Simulation summary

compound  symmetry  functional  result
orthorhombic AgIn2Ga  Amm2  r2SCAN  N(EF) 0.37 per eV per atom
orthorhombic TiVW  Imma  r2SCAN  ε2 at 0.5 eV excluding the intraband (Drude) term 61; ε2 at 0.75 eV excluding the intraband (Drude) term 55; ε2 at 1 eV excluding the intraband (Drude) term 44; ε2 at 1.25 eV excluding the intraband (Drude) term 40; ε2 at 1.5 eV excluding the intraband (Drude) term 38; ε2 at 2 eV excluding the intraband (Drude) term 34
C16H18Se2  P-1  HSE06  calculated bandgap 3.67 eV
monoclinic Li3Tl2I5  C2/m  HSE06  calculated direct band gap 3.75 eV; calculated Eg (with SOC) 3.20 eV; calculated spin-orbit-corrected direct band-gap energy 3.30 eV
monoclinic BaAt2·2H2O  C2/c  r2SCAN  DOS effective mass md* of the conduction band 0.24 m_e; 300 K effective density of conduction-band states NC 3e+18 cm⁻³; energy offset of the second conduction band from the first 1.27 eV; effective hole mass 0.90 m_e; valence band DOS mass 2.7 m_e; NV (300 K) 1.1e+20 cm⁻³
monoclinic C7H4Cl4FGaO  P2_1/m  HSE06  calculated direct band gap 3.78 eV; calculated Eg (with SOC) 3.72 eV
La2Pd4GaAl  P-3m1  r2SCAN  intensity reflection coefficient at 450 nm 37 %; intensity reflection coefficient at 550 nm 42 %; intensity reflection coefficient at 633 nm 49 %; intensity reflection coefficient at 650 nm 51 %
AgSc6S4  Cmcm  r2SCAN  ρλ figure of merit along the worst transport axis 35.9 ×10⁻¹⁶ Ω m²
NiSnSe4  Imma  r2SCAN  opaque-surface solar absorptance α_sol 60 %; light transmittance τv of a 10 nm layer 50 %; width of the photon-energy range with hyperbolic dispersion 0.00 eV; average interband dielectric loss factor ε″ over the 800–2500 nm band 13
orthorhombic Y3WB7  Cmcm  r2SCAN  N(EF) 0.12 per eV per atom
C20H22CuO4  P-1  HSE06  calculated bandgap 3.08 eV
hexagonal Zr6RhAl2  P-62m  r2SCAN  compression modulus 111 GPa
Rb2VSe3  C2/m  r2SCAN+rVV10  calculated direct band gap 0.82 eV
cubic HfRh3B  Pm-3m  r2SCAN  unscreened plasma frequency 0.53 eV; √⟨v_F²⟩ 3.15 ×10⁵ m/s; product of resistivity and mean free path 637 ×10⁻¹⁶ Ω m²
tetragonal MgTiNb  P4/nmm  r2SCAN  total magnetic moment per atom 0.00 μ_B/atom
tetragonal FeNi9In2  P4/mmm  r2SCAN  ρλ figure of merit along the worst transport axis 17.1 ×10⁻¹⁶ Ω m²; transport spin polarization 54 %
Eu6IO12  R-3  r2SCAN  volume per atom 14.7 Å^3/atom
rhombohedral PbNiF6  R-3  r2SCAN+U  rate of change of the band gap with pressure -12.7 meV/GPa; calculated V(dE_g/dV) 0.37 eV; calculated V(∂Eg^dir/∂V) 0.37 eV; d ln μ/d ln V of the magnetic moment μ -0.06; bulk modulus B 28.8 GPa
orthorhombic Ca6Ga2Sb  Immm  r2SCAN  number of 4s electrons per gallium atom in filled states 1.6; Ga 4s-band center vs. EF (occupied states) -5.83 eV; number of 4p electrons per gallium atom in filled states 3.4; Ga 4p-band center vs. EF (occupied states) -1.30 eV; number of 5s electrons per antimony atom in filled states 1.8; Sb 5s-band center vs. EF (occupied states) -9.48 eV
Hf2MoIr  Fm-3m  r2SCAN  real relative permittivity (n² − k²) at 633 nm 5.9; imaginary permittivity ε″ at 633 nm 25
triclinic CaFeV(P2O7)2  P1  r2SCAN+U  Ca-site Vzz -3.63 ×10²¹ V/m²; electric field gradient asymmetry η at the calcium nucleus 0.81; absolute value of eQV_zz/h at the calcium nucleus 3.59 MHz; position of the highest-frequency peak in the calcium NQR spectrum 0.714 MHz; Fe-site Vzz 3.93 ×10²¹ V/m²; electric field gradient asymmetry η at the iron nucleus 0.88
KBe2CrF8  R-3  r2SCAN+U  spacing between the uppermost valence band and the next one of like spin 0.07 eV; separation of the valence-band edges of the two spin channels 1.12 eV
monoclinic Cs6AlSb3  P2_1/m  r2SCAN+rVV10 shifted to the HSE06 gap  refractive index extrapolated to infinite wavelength 2.66; clamped-ion dielectric permittivity ε(∞) 7.09; n(589 nm) 3.27; birefringence in the long-wavelength limit 0.331; birefringence Δn at 589 nm 0.674; absorption threshold for vertical transitions at α = 1 μm⁻¹ 1.62 eV
triclinic Cu2MnO5  P-1  r2SCAN+U  conduction-band effective mass 5.20 m_e